Relaxed structures from a DFT study of Ni on Al's site in Al8SbAs7 (F-43m)

They can include metastable forms and reference structures, such as a clean host or a free molecule. Learned potentials proposed many of the starting structures, and made any amorphous part.

A periodic cell (Al31As28NiSb4, charge +2, net moment 1 μB), relaxed in DD-RSH-CAM with forces of up to 0.10 eV/Å left:
64
Lattice="0 11.485 0 -11.485 0 0 0 0 11.485" pbc="T T T"
As -2.897 2.877 0.011
Sb -5.741 5.745 0.008
As -8.609 8.589 0.011
Sb -11.433 0.053 0.081
Al -4.327 1.413 1.43
Al -7.26 4.227 1.444
Al -1.46 4.339 1.395
Al -10.073 7.159 1.43
Al -7.147 10.027 1.395
Al -4.242 7.245 1.465
Al -1.488 9.998 1.512
Ni -9.91 1.576 1.649
As -5.742 2.874 2.849
As -8.612 5.744 2.85
As -2.882 0.008 2.873
As -0.115 2.91 2.902
As -2.892 5.734 2.868
As -11.478 8.604 2.873
As -5.751 8.594 2.868
As -8.576 11.371 2.902
Al -7.246 1.508 4.2
Al -9.979 4.24 4.2
Al -1.512 7.236 4.211
Al -4.25 9.974 4.211
Al -1.471 1.426 4.332
Al -4.332 4.306 4.305
Al -7.18 7.154 4.305
Al -10.06 10.015 4.332
As 0.001 0.002 5.721
As -8.627 2.859 5.745
As -2.899 2.873 5.745
As -5.747 5.739 5.737
As -8.613 8.587 5.744
Sb -0.027 5.749 5.759
As -2.874 8.612 5.759
Sb -5.737 11.459 5.759
Al -10.071 1.415 7.165
Al -4.263 1.52 7.247
Al -1.517 4.238 7.237
Al -7.175 4.311 7.156
Al -9.966 7.223 7.247
Al -4.322 7.164 7.166
Al -7.248 9.969 7.237
Al -1.421 10.066 7.153
As -8.601 0.021 8.6
As -11.465 2.885 8.6
As -5.774 2.872 8.618
As -8.614 5.712 8.618
As -2.868 5.763 8.616
As -5.723 8.617 8.616
As -0.01 8.637 8.626
As -2.849 11.476 8.627
Al -4.263 4.255 9.949
Al -7.231 7.223 9.949
Al -1.481 1.548 9.971
Al -9.938 10.005 9.971
Al -7.186 1.443 10.072
Al -10.043 4.3 10.072
Al -1.427 7.179 10.06
Al -4.308 10.059 10.06
As -8.643 2.843 11.468
As -0.004 5.745 11.476
As -2.854 8.632 11.477
As -5.741 11.482 11.476

A periodic cell (Al31As28NiSb4, charge +1), relaxed in DD-RSH-CAM:
64
Lattice="0 11.485 0 -11.485 0 0 0 0 11.485" pbc="T T T"
As -5.77 0.008 0.001
As -2.894 2.873 0.011
As -0.001 5.721 -0.001
As -8.625 8.598 0.008
As -2.842 8.644 0.004
Sb -11.4 0.088 0.098
Al -4.333 1.422 1.434
Al -7.25 4.239 1.436
Al -1.424 4.28 1.427
Al -10.074 7.158 1.434
Al -7.207 10.06 1.427
Ni -9.828 1.623 1.536
Al -4.236 7.244 1.477
Al -1.467 10.021 1.521
As -8.623 5.723 2.846
As -2.894 0 2.875
As -0.021 2.766 2.862
As -5.77 2.867 2.851
As -2.879 5.72 2.868
As -5.766 8.606 2.861
As -0.007 8.594 2.883
As -8.713 11.443 2.888
Al -7.273 1.504 4.226
Al -9.979 4.208 4.217
Al -1.515 7.224 4.248
Al -4.263 9.972 4.238
Al -1.457 1.396 4.336
Al -4.331 4.297 4.299
Al -7.188 7.151 4.292
Al -10.095 10.016 4.35
As -2.88 2.868 5.725
As -5.747 5.742 5.727
Sb -0.013 5.721 5.724
As -8.615 8.597 5.728
Sb -5.752 11.469 5.732
As -8.621 2.865 5.758
As -2.883 8.609 5.758
As -0.023 11.466 5.767
Al -10.067 1.417 7.172
Al -4.242 1.508 7.232
Al -1.505 4.243 7.231
Al -7.168 4.319 7.164
Al -9.979 7.238 7.231
Al -4.324 7.167 7.174
Al -7.24 9.973 7.226
Al -1.447 10.048 7.195
As -8.602 0.008 8.596
As -11.473 2.884 8.6
As -5.734 2.88 8.592
As -8.606 5.751 8.595
As -2.865 5.756 8.608
As -5.728 8.623 8.617
As -0.013 8.619 8.639
As -2.861 11.481 8.652
Al -7.161 1.448 10.02
Al -1.465 1.542 10.015
Al -10.043 4.335 10.021
Al -4.252 4.263 9.979
Al -7.227 7.239 9.985
Al -9.948 10.019 10.005
Al -1.436 7.167 10.077
Al -4.322 10.059 10.081
As -8.611 2.885 11.383
Sb -5.734 5.754 11.477

A periodic cell (Al31As28NiSb4, charge +1), relaxed in DD-RSH-CAM:
64
Lattice="0 11.485 0 -11.485 0 0 0 0 11.485" pbc="T T T"
As -2.89 2.873 0.013
As -0.007 5.731 -0.001
As -8.613 8.598 0.014
As -2.855 8.633 -0.001
As -5.759 11.482 0
Sb -11.453 0.036 0.073
Al -4.329 1.418 1.431
Al -7.237 4.251 1.449
Al -1.44 4.302 1.428
Al -10.069 7.158 1.431
Al -7.181 10.043 1.431
Ni -9.85 1.614 1.517
Al -4.239 7.245 1.479
Al -1.491 9.995 1.523
As -2.892 0 2.876
As -0.066 2.833 2.883
As -5.755 2.869 2.854
As -8.616 5.734 2.855
As -2.885 5.728 2.868
As -5.754 8.598 2.869
As -0.002 8.594 2.877
As -8.648 11.408 2.898
Al -7.269 1.501 4.213
Al -9.985 4.216 4.208
Al -1.513 7.224 4.235
Al -4.261 9.974 4.235
Al -1.462 1.411 4.331
Al -4.33 4.3 4.302
Al -7.184 7.157 4.304
Al -10.079 10.018 4.339
As -2.885 2.872 5.732
As -5.749 5.736 5.734
Sb -0.015 5.734 5.743
As -8.615 8.599 5.737
Sb -5.751 11.47 5.746
As -0.011 11.477 5.747
As -8.623 2.865 5.755
As -2.878 8.607 5.759
Al -10.069 1.418 7.173
Al -4.247 1.512 7.234
Al -1.511 4.239 7.235
Al -7.173 4.313 7.168
Al -9.976 7.237 7.236
Al -4.325 7.164 7.172
Al -7.249 9.977 7.237
Al -1.434 10.053 7.175
As -8.608 0.014 8.607
As -11.474 2.879 8.605
As -5.74 2.876 8.599
As -8.611 5.747 8.6
As -2.868 5.757 8.613
As -5.731 8.62 8.615
As -0.013 8.627 8.634
As -2.861 11.474 8.634
Al -7.157 1.443 10.034
Al -1.482 1.536 9.998
Al -10.049 4.333 10.032
Al -4.253 4.257 9.976
Al -7.231 7.233 9.977
Al -9.952 10.005 9.998
Al -1.434 7.171 10.069
Al -4.318 10.054 10.071
As -8.575 2.918 11.381
Sb -5.728 5.758 11.481

A periodic cell (Al31As28NiSb4, charge -1, net moment 2 μB), relaxed in DD-RSH-CAM:
64
Lattice="0 11.485 0 -11.485 0 0 0 0 11.485" pbc="T T T"
As -2.873 2.865 0.004
As -0.009 5.731 0.001
Sb -5.733 5.753 0.002
As -8.621 8.614 0.004
As -5.755 11.477 0.001
Sb -11.431 0.055 0.054
Al -4.322 1.427 1.433
Al -10.059 7.165 1.432
Ni -9.905 1.581 1.505
Al -7.241 4.246 1.457
Al -1.427 4.287 1.46
Al -4.246 7.24 1.488
Al -1.464 10.021 1.457
Al -7.199 10.059 1.46
As -0.036 2.849 2.882
As -5.76 2.865 2.868
As -8.622 5.726 2.868
As -2.88 5.738 2.866
As -5.748 8.606 2.865
As -0.004 8.613 2.865
As -8.637 11.45 2.882
As -2.873 11.482 2.864
Al -7.259 1.45 4.237
Al -10.036 4.227 4.236
Al -1.492 7.226 4.246
Al -4.26 9.995 4.246
Al -1.439 1.44 4.308
Al -4.321 4.299 4.302
Al -7.187 7.165 4.302
Al -10.046 10.047 4.308
Sb -5.739 0.007 5.748
As -8.621 2.865 5.732
As -2.881 2.869 5.739
Sb -11.479 5.747 5.748
As -5.752 5.734 5.736
As -8.618 8.605 5.739
As -2.876 8.61 5.741
As -0.007 11.479 5.741
Al -10.059 1.427 7.173
Al -4.245 1.49 7.235
Al -1.494 4.246 7.229
Al -7.186 4.3 7.168
Al -9.996 7.241 7.235
Al -4.318 7.168 7.171
Al -7.241 9.992 7.229
Al -1.436 10.05 7.178
As -5.739 2.868 8.599
As -0.006 2.865 8.613
As -8.618 5.747 8.599
As -2.875 5.742 8.614
As -5.744 8.611 8.614
As -0.004 8.616 8.618
As -8.621 11.48 8.613
As -2.871 11.482 8.618
Al -7.172 1.438 10.037
Al -1.47 1.457 10.023
Al -4.256 4.243 9.998
Al -10.048 4.314 10.037
Al -7.243 7.23 9.998
Al -10.029 10.016 10.024
Al -1.434 7.171 10.058
Al -4.315 10.052 10.058
As -8.569 2.917 11.393
As -2.867 8.619 11.482

A periodic cell (Al31As28NiSb4, charge -2, net moment 1 μB), relaxed in DD-RSH-CAM:
64
Lattice="0 11.485 0 -11.485 0 0 0 0 11.485" pbc="T T T"
Sb -5.745 5.74 0.013
Sb -11.382 0.104 0.091
Al -4.318 1.427 1.428
Al -7.278 4.209 1.434
Al -10.059 7.168 1.428
Al -1.444 10.042 1.423
Al -1.425 4.292 1.467
Al -4.25 7.237 1.486
Al -7.195 10.061 1.467
Ni -9.893 1.593 1.608
As -0.031 2.86 2.848
As -8.626 11.455 2.848
As -2.86 0.002 2.857
As -5.762 2.864 2.864
As -8.622 5.724 2.864
As -2.883 5.745 2.866
As -5.741 8.603 2.866
As 0.001 8.626 2.857
Al -7.265 1.429 4.219
Al -10.057 4.221 4.219
Al -1.485 7.235 4.237
Al -4.251 10.001 4.237
Al -1.418 1.472 4.282
Al -4.325 4.299 4.299
Al -7.187 7.162 4.299
Al -10.015 10.068 4.282
Sb -5.734 0.007 5.746
As 0.001 0.002 5.723
As -8.624 2.862 5.719
As -2.885 2.867 5.739
As -5.754 5.731 5.739
Sb -11.479 5.752 5.746
As -8.619 8.601 5.739
As -2.871 8.615 5.739
Al -10.058 1.428 7.172
Al -4.249 1.496 7.241
Al -1.494 4.245 7.227
Al -7.194 4.292 7.168
Al -9.99 7.237 7.241
Al -4.316 7.17 7.168
Al -7.241 9.993 7.227
Al -1.425 10.06 7.167
As -5.753 2.862 8.608
As -0.009 2.865 8.615
As -8.625 5.734 8.608
As -2.878 5.742 8.613
As -5.744 8.608 8.613
As -0.002 8.618 8.613
As -8.621 11.477 8.615
As -2.867 11.484 8.613
Al -1.453 1.435 10.037
Al -4.264 4.241 9.998
Al -7.245 7.222 9.998
Al -10.052 10.034 10.037
Al -7.209 1.461 10.072
Al -10.025 4.277 10.073
Al -1.431 7.173 10.054
Al -4.313 10.055 10.054
As -8.65 2.836 11.468
As -2.869 2.866 11.482
As -0.007 5.731 11.48
As -8.62 8.617 11.481
As -2.87 8.616 11.48
As -5.755 11.479 11.48

A periodic cell (Al31As28NiSb4, charge -2, net moment 1 μB), relaxed in DD-RSH-CAM:
64
Lattice="0 11.485 0 -11.485 0 0 0 0 11.485" pbc="T T T"
As -2.868 2.866 0
Sb -5.736 5.75 0.006
As -8.621 8.618 -0.001
Sb -11.426 0.061 0.058
Al -4.313 1.433 1.434
Al -10.053 7.173 1.434
Ni -9.899 1.587 1.526
Al -7.257 4.229 1.469
Al -1.44 4.284 1.464
Al -4.239 7.247 1.498
Al -7.202 10.046 1.464
Al -1.472 10.014 1.468
As -2.873 0.003 2.863
As -5.755 2.86 2.865
As -0.04 2.856 2.886
As -8.626 5.731 2.865
As -2.881 5.736 2.87
As -11.483 8.613 2.863
As -5.75 8.605 2.87
As -8.63 11.446 2.886
Al -7.263 1.46 4.233
Al -10.026 4.223 4.233
Al -1.501 7.237 4.236
Al -4.249 9.985 4.236
Al -1.449 1.444 4.306
Al -4.32 4.289 4.295
Al -7.197 7.166 4.295
Al -10.042 10.037 4.306
As -8.619 2.868 5.734
As -2.884 2.869 5.732
As -5.75 5.737 5.735
As -8.617 8.602 5.732
As -2.872 8.614 5.741
As -0.011 11.475 5.744
Sb -5.735 0.001 5.751
Sb 0 5.751 5.751
Al -10.053 1.433 7.176
Al -4.236 1.501 7.248
Al -1.507 4.236 7.238
Al -7.194 4.292 7.176
Al -4.31 7.176 7.179
Al -9.985 7.25 7.248
Al -7.251 9.979 7.238
Al -1.446 10.04 7.19
As -8.621 0 8.61
As -5.739 2.874 8.598
As -0.001 2.865 8.61
As -8.612 5.748 8.598
As -2.874 5.749 8.613
As -5.738 8.612 8.613
As -0.006 8.617 8.62
As -2.869 11.48 8.62
Al -7.179 1.445 10.025
Al -1.474 1.465 10.013
Al -4.247 4.237 9.99
Al -10.041 4.307 10.025
Al -7.249 7.239 9.99
Al -10.022 10.012 10.013
Al -1.444 7.178 10.052
Al -4.308 10.042 10.052
As -8.576 2.91 11.39
As -0.007 5.73 11.481
As -2.866 8.621 11.48
As -5.757 11.479 11.481

A periodic cell (Al31As28NiSb4, charge +3), relaxed in DD-RSH-CAM with forces of up to 0.12 eV/Å left:
64
Lattice="0 11.485 0 -11.485 0 0 0 0 11.485" pbc="T T T"
As -2.89 2.868 0.026
As -11.474 5.715 0.001
Sb -5.739 5.735 0.01
As -8.611 8.602 0.04
As -5.746 11.479 0.001
Sb -11.398 0.092 0.114
Al -4.33 1.412 1.432
Al -1.426 4.304 1.426
Al -10.068 7.148 1.431
Al -7.188 10.084 1.429
Ni -9.89 1.722 1.547
Al -7.253 4.214 1.464
Al -4.225 7.285 1.491
Al -1.47 10.007 1.523
As -8.697 0.008 2.838
As -2.886 0.003 2.879
As -0.1 2.815 2.933
As -5.741 2.868 2.859
As -8.613 5.731 2.851
As -2.888 5.717 2.869
As -11.466 8.604 2.875
As -5.776 8.612 2.876
Al -7.281 1.535 4.198
Al -9.968 4.218 4.2
Al -1.518 7.263 4.206
Al -4.237 9.978 4.226
Al -4.341 4.309 4.309
Al -7.182 7.152 4.308
Al -10.073 10.061 4.319
Al -1.485 1.388 4.372
As -2.893 2.883 5.739
As -5.743 5.748 5.738
Sb -0.026 5.742 5.745
As -8.61 8.617 5.71
Sb -5.771 11.48 5.735
As -8.631 2.879 5.771
As -2.874 8.61 5.772
As -0.007 11.474 5.761
Al -10.074 1.426 7.173
Al -4.216 1.514 7.245
Al -1.516 4.242 7.244
Al -7.161 4.329 7.16
Al -4.322 7.167 7.172
Al -9.955 7.273 7.231
Al -7.253 9.983 7.24
Al -1.421 10.054 7.182
As -8.609 0.021 8.601
As -11.459 2.896 8.607
As -5.75 2.87 8.595
As -8.6 5.753 8.604
As -2.868 5.771 8.619
As -5.722 8.631 8.604
As -2.852 11.464 8.649
As -0.013 8.626 8.654
Al -7.136 1.416 10.026
Al -1.468 1.562 9.988
Al -4.224 4.246 9.955
Al -10.021 4.317 10.047
Al -7.222 7.275 9.961
Al -9.935 10.015 9.994
Al -1.417 7.155 10.082
Al -4.313 10.052 10.077
As -8.574 2.843 11.393
As -2.84 8.638 11.479

A periodic cell (Al31As28NiSb4, charge +3, net moment 2 μB), relaxed in DD-RSH-CAM with forces of up to 0.11 eV/Å left:
64
Lattice="0 11.485 0 -11.485 0 0 0 0 11.485" pbc="T T T"
As -2.884 2.86 0.026
As -11.475 5.725 0.005
As -8.619 8.607 0.034
Sb -11.436 0.042 0.099
Al -4.332 1.412 1.433
Al -1.444 4.323 1.415
Al -10.068 7.153 1.434
Al -7.176 10.073 1.415
Ni -9.911 1.703 1.547
Al -7.243 4.231 1.464
Al -4.204 7.305 1.491
Al -1.484 10.001 1.526
As -8.666 11.449 2.849
As -2.884 0.01 2.88
As -5.742 2.871 2.859
As -0.123 2.875 2.938
As -8.617 5.732 2.854
As -2.898 5.723 2.877
As -11.469 8.609 2.873
As -5.786 8.602 2.876
Al -7.275 1.519 4.194
Al -9.967 4.223 4.214
Al -1.513 7.27 4.209
Al -4.234 9.973 4.217
Al -4.34 4.304 4.317
Al -7.19 7.146 4.314
Al -10.07 10.054 4.323
Al -1.475 1.401 4.366
As -2.89 2.881 5.742
As -5.742 5.748 5.736
As -8.614 8.613 5.716
Sb -5.765 11.472 5.748
As -8.619 2.867 5.774
Sb -0.023 5.739 5.759
As -2.877 8.614 5.772
As -0.012 11.472 5.755
Al -10.071 1.416 7.172
Al -4.219 1.517 7.249
Al -7.158 4.327 7.156
Al -4.322 7.165 7.17
Al -9.955 7.279 7.244
Al -7.252 9.969 7.241
Al -1.42 10.055 7.183
Al -1.514 4.238 7.251
As -8.598 0.019 8.602
As -11.458 2.887 8.604
As -5.752 2.878 8.604
As -8.604 5.734 8.61
As -2.864 5.772 8.613
As -5.708 8.632 8.612
As -2.849 11.469 8.642
As -0.017 8.624 8.65
Al -7.238 7.294 9.95
Al -7.143 1.427 10.037
Al -1.468 1.545 9.98
Al -4.208 4.246 9.954
Al -9.937 10.009 9.979
Al -10.036 4.32 10.051
Al -1.416 7.154 10.077
Al -4.303 10.061 10.074
As -8.568 2.88 11.394
Sb -5.741 5.751 11.483
As -2.832 8.637 11.467
As -5.742 11.482 11.478

A periodic cell (Al31As28NiSb4, charge -3), relaxed in DD-RSH-CAM with forces of up to 0.13 eV/Å left:
64
Lattice="0 11.485 0 -11.485 0 0 0 0 11.485" pbc="T T T"
Sb -5.77 5.715 0.042
Sb -11.361 0.125 0.149
Al -4.297 1.444 1.442
Al -10.042 7.188 1.442
Al -7.33 4.156 1.501
Al -1.462 4.333 1.452
Al -4.242 7.243 1.494
Al -7.153 10.023 1.451
Al -1.456 10.029 1.471
Ni -9.887 1.599 1.711
As -0.072 2.921 2.837
As -8.565 11.413 2.836
As -2.86 0.014 2.871
As -5.734 2.865 2.874
As -8.62 5.752 2.874
As -2.879 5.765 2.88
As -11.471 8.626 2.871
As -5.721 8.607 2.88
Al -7.281 1.472 4.194
Al -10.013 4.204 4.194
Al -1.434 1.489 4.273
Al -4.305 4.296 4.297
Al -7.19 7.18 4.297
Al -1.48 7.246 4.254
Al -4.239 10.005 4.254
Al -9.997 10.052 4.273
As -11.465 0.021 5.704
As -8.611 2.875 5.724
As -2.875 2.877 5.742
As -5.748 5.737 5.743
As -8.608 8.611 5.742
Sb -5.731 0.035 5.766
Sb -11.45 5.755 5.766
As -2.856 8.629 5.752
Al -10.037 1.449 7.178
Al -1.503 4.246 7.249
Al -7.202 4.283 7.19
Al -4.301 7.184 7.183
Al -7.239 9.983 7.249
Al -1.415 10.07 7.17
Al -4.211 1.517 7.284
Al -9.968 7.274 7.284
As -8.611 0.009 8.614
As -2.821 0.003 8.636
As -11.476 2.874 8.614
As -5.748 2.875 8.615
As -8.61 5.738 8.615
As -2.871 5.766 8.623
As -5.72 8.615 8.623
As -11.483 8.664 8.636
Al -4.256 4.249 9.99
Al -7.237 7.229 9.99
Al -1.429 7.197 10.048
Al -4.289 10.057 10.048
Al -7.215 1.473 10.055
Al -1.433 1.478 10.052
Al -10.012 4.271 10.055
Al -10.008 10.053 10.052
As -5.737 0.012 11.473
As -8.673 2.813 11.473
As -2.866 2.887 11.481
As -11.474 5.748 11.472
As -8.599 8.619 11.481
As -2.859 8.626 11.476

A periodic cell (Al31As28NiSb4, charge -3, net moment 2 μB), relaxed in DD-RSH-CAM:
64
Lattice="0 11.485 0 -11.485 0 0 0 0 11.485" pbc="T T T"
As -2.86 2.882 0.008
Sb -5.741 5.745 0.013
As -8.604 8.626 0.008
Sb -11.427 0.058 0.061
Al -4.298 1.45 1.45
Al -10.036 7.187 1.45
Al -7.275 4.21 1.479
Al -1.459 4.33 1.453
Al -4.231 7.255 1.508
Al -7.156 10.027 1.452
Al -1.479 10.007 1.479
Ni -9.947 1.538 1.649
As -2.857 0.023 2.87
As -5.738 2.875 2.873
As -0.069 2.939 2.882
As -8.611 5.747 2.873
As -2.876 5.758 2.878
As -11.462 8.628 2.87
As -5.727 8.61 2.878
As -8.547 11.416 2.882
Al -7.243 1.474 4.235
Al -10.011 4.243 4.235
Al -1.491 7.258 4.238
Al -4.228 9.994 4.239
Al -1.445 1.48 4.296
Al -4.302 4.294 4.297
Al -7.191 7.183 4.297
Al -10.005 10.041 4.296
As -11.472 0.014 5.727
As -8.608 2.878 5.727
As -2.881 2.879 5.741
As -5.741 5.744 5.741
As -8.607 8.604 5.74
As -2.857 8.628 5.747
Sb -5.721 0.013 5.773
Sb -11.472 5.764 5.773
Al -10.033 1.452 7.186
Al -7.197 4.289 7.189
Al -4.293 7.192 7.188
Al -1.432 10.054 7.186
Al -4.219 1.522 7.28
Al -1.51 4.234 7.261
Al -9.963 7.266 7.28
Al -7.252 9.976 7.261
As -8.611 0.019 8.618
As -2.843 0.007 8.621
As -11.467 2.874 8.618
As -5.747 2.881 8.614
As -8.604 5.738 8.614
As -2.87 5.765 8.62
As -11.479 8.643 8.62
As -5.72 8.615 8.62
Al -1.468 1.488 10.017
Al -4.235 4.236 9.984
Al -1.44 7.203 10.041
Al -7.25 7.25 9.984
Al -9.997 10.017 10.017
Al -4.282 10.046 10.041
Al -7.203 1.471 10.056
Al -10.014 4.282 10.056
As -5.729 0.008 11.474
As -8.636 2.85 11.474
As -11.477 5.756 11.474
As -2.864 8.621 11.479

A periodic cell (Al31As28NiSb4, charge +1, net moment 2 μB), relaxed in DD-RSH-CAM:
64
Lattice="0 11.485 0 -11.485 0 0 0 0 11.485" pbc="T T T"
Sb -11.453 0.033 0.037
As -2.898 2.886 0.007
Sb -5.742 5.744 0.003
As -8.6 8.588 0.007
Al -4.325 1.421 1.428
Al -7.261 4.225 1.444
Al -1.462 4.339 1.41
Al -10.065 7.161 1.428
Al -7.147 10.025 1.41
Al -4.246 7.24 1.475
Al -1.485 10.001 1.512
Ni -9.932 1.554 1.643
As -2.882 0.01 2.873
As -5.751 2.87 2.852
As -0.109 2.9 2.881
As -8.617 5.735 2.852
As -2.89 5.742 2.871
As -11.477 8.604 2.873
As -5.744 8.596 2.871
As -8.587 11.378 2.881
Al -7.242 1.479 4.21
Al -10.008 4.244 4.21
Al -1.507 7.239 4.228
Al -4.247 9.979 4.228
Al -1.464 1.438 4.325
Al -4.333 4.306 4.303
Al -7.18 7.153 4.302
Al -10.048 10.021 4.325
As -11.482 0.004 5.72
As -8.63 2.856 5.722
As -2.9 2.874 5.744
As -5.751 5.736 5.739
As -8.612 8.586 5.745
Sb -0.015 5.754 5.755
As -2.868 8.618 5.761
Sb -5.732 11.471 5.755
Al -10.065 1.421 7.163
Al -1.512 4.248 7.231
Al -7.185 4.301 7.155
Al -4.319 7.167 7.167
Al -7.238 9.974 7.231
Al -1.417 10.07 7.164
Al -4.255 1.511 7.253
Al -9.975 7.231 7.253
As -8.598 0.015 8.595
As -2.845 0 8.632
As -11.472 2.888 8.594
As -5.769 2.871 8.613
As -8.615 5.717 8.613
As -2.872 5.76 8.615
As -5.726 8.614 8.614
As -0.001 8.642 8.632
Al -1.477 1.551 9.994
Al -4.267 4.257 9.964
Al -7.229 7.219 9.964
Al -9.935 10.009 9.994
Al -7.188 1.444 10.066
Al -10.042 4.298 10.066
Al -1.427 7.181 10.057
Al -4.305 10.059 10.056
As -8.651 2.835 11.465
As -0.005 5.744 11.476
As -2.858 8.629 11.48
As -5.742 11.481 11.476

A periodic cell (Al31As28NiSb4, net moment 3 μB), relaxed in DD-RSH-CAM:
64
Lattice="0 11.485 0 -11.485 0 0 0 0 11.485" pbc="T T T"
As -5.751 0.002 0
As -2.881 2.889 0.015
Sb -5.747 5.739 0.006
As 0.001 5.735 0
As -8.597 8.605 0.015
Al -4.319 1.427 1.429
Al -10.059 7.167 1.429
Ni -10.011 1.475 1.495
Al -7.26 4.226 1.466
Al -1.435 4.321 1.453
Al -4.256 7.23 1.496
Al -1.514 9.973 1.526
Al -7.166 10.051 1.453
As -2.875 0.014 2.878
As -5.747 2.87 2.861
As -0.04 2.867 2.864
As -8.616 5.739 2.861
As -2.881 5.746 2.877
As -11.472 8.611 2.878
As -5.74 8.605 2.877
As -8.619 11.446 2.864
Al -7.251 1.485 4.229
Al -10.001 4.235 4.229
Al -1.435 1.45 4.314
Al -4.322 4.309 4.307
Al -7.177 7.164 4.307
Al -1.497 7.241 4.251
Al -4.245 9.989 4.251
Al -10.036 10.051 4.314
As -11.483 0.003 5.732
Sb -5.741 0 5.739
As -8.619 2.867 5.734
As -2.881 2.876 5.74
As -5.745 5.742 5.742
Sb -0.001 5.745 5.739
As -8.61 8.605 5.74
As -2.867 8.619 5.757
Al -10.058 1.428 7.166
Al -4.253 1.51 7.239
Al -7.179 4.307 7.168
Al -1.499 4.254 7.233
Al -9.977 7.233 7.239
Al -4.313 7.173 7.175
Al -7.232 9.988 7.233
Al -1.421 10.065 7.17
As -8.598 0.018 8.602
As -11.468 2.888 8.602
As -5.75 2.875 8.609
As -8.612 5.736 8.609
As -2.87 5.755 8.615
As -5.732 8.616 8.615
As -0.005 8.617 8.618
As -2.87 11.481 8.618
Al -1.506 1.554 9.979
Al -4.257 4.257 9.99
Al -7.229 7.229 9.99
Al -9.932 9.981 9.979
Al -7.181 1.456 10.064
Al -10.03 4.305 10.064
Al -1.429 7.168 10.065
Al -4.318 10.058 10.065
Sb -0.073 11.413 11.409
As -8.635 2.851 11.467
As -2.877 8.609 11.48

A periodic cell (Al31As28NiSb4, net moment 1 μB), relaxed in DD-RSH-CAM:
64
Lattice="0 11.485 0 -11.485 0 0 0 0 11.485" pbc="T T T"
Sb -11.47 0.016 0.037
As -2.89 2.882 0.015
As -0.009 5.73 0.001
Sb -5.734 5.752 0.003
As -8.604 8.596 0.015
As -2.858 8.629 0
As -5.756 11.477 0
Al -4.329 1.423 1.431
Al -10.063 7.157 1.431
Ni -9.878 1.608 1.521
Al -7.249 4.237 1.454
Al -1.444 4.308 1.453
Al -4.242 7.244 1.493
Al -7.178 10.042 1.454
Al -1.49 9.996 1.524
As -2.89 0.003 2.878
As -0.071 2.823 2.856
As -5.762 2.865 2.86
As -8.622 5.724 2.86
As -2.886 5.74 2.874
As -11.483 8.596 2.878
As -5.746 8.6 2.874
As -8.663 11.415 2.856
Al -7.277 1.47 4.211
Al -10.016 4.209 4.211
Al -1.455 1.427 4.323
Al -4.329 4.3 4.301
Al -7.186 7.157 4.301
Al -1.506 7.229 4.255
Al -10.059 10.031 4.323
Al -4.257 9.98 4.255
Sb -5.752 0.007 5.735
As -8.628 2.858 5.728
As -2.884 2.873 5.737
Sb -11.479 5.734 5.735
As -5.752 5.734 5.734
As -8.613 8.602 5.737
As -0.009 11.477 5.742
As -2.872 8.614 5.76
Al -10.063 1.423 7.166
Al -4.239 1.502 7.24
Al -1.502 4.248 7.231
Al -7.185 4.301 7.158
Al -9.984 7.247 7.24
Al -4.319 7.167 7.173
Al -7.238 9.984 7.231
Al -1.428 10.058 7.186
As -8.605 0.011 8.602
As -2.855 -0.001 8.64
As -11.475 2.881 8.602
As -5.739 2.874 8.592
As -8.612 5.747 8.592
As -2.871 5.753 8.614
As -5.734 8.616 8.614
As -0.002 8.631 8.64
Al -7.156 1.44 10.03
Al -1.477 1.54 10.019
Al -10.046 4.33 10.03
Al -4.257 4.253 9.986
Al -7.233 7.229 9.986
Al -9.946 10.009 10.019
Al -1.431 7.172 10.067
Al -4.314 10.055 10.067
As -8.582 2.905 11.375
